DFT results

[PBEsol] CdZnGeO4 in Imma, orthorhombic: density ρ = 6.414 g/cc, mean distance to the closest neighbouring atom = 1.967 angstrom, unit cell dimension a = 6.018 angstrom, b-axis lattice constant = 6.079 angstrom, c = 8.900 angstrom, Ge-site bond length averaged over the 6 nearest neighbours = 1.964 angstrom